We ran DFT (HSE06) on MgFeVO4 (Imma) (start: HSE06) and found that its band gap of the HSE06 run from which G0W0 starts is 1.31 eV. When tetragonal yttrium orthovanadate (I4₁/amd, tetragonal) is calculated with an optimally tuned hybrid with spin-orbit coupling, the calculated band gap is 5.17 eV. As measured, it has a band gap of 3.5 eV. When GeWTe3 (P312) is calculated with r2SCAN+rVV10, the energy of formation is -0.06 eV per atom. When triclinic MoNa₄Se₅ (P-1, triclinic) is calculated with r2SCAN, the density is 4.02 g/cm³, the energy above competing phases is 121 meV/atom and the cohesive energy is 3.14 eV/atom. We ran r2SCAN on tetragonal IrAl₂O₆ (P4₂/mnm, tetragonal) and found that its net moment is 0.00 μB per atom. When hexagonal Mo₂SiO₅ (P-62m, hexagonal) is calculated with r2SCAN, the net moment is 0.00 μB per atom. We ran r2SCAN+rVV10 on Ti2Se5 (P1) and found that its density is 4.92 g/cm³, its energy above competing phases is 15 meV/atom, its cohesive energy is 4.44 eV/atom and its states at Fermi level is 0.10 per eV per atom. When NiTh4N3 (Cmcm) is calculated with r2SCAN, the energy of formation is -1.36 eV per atom.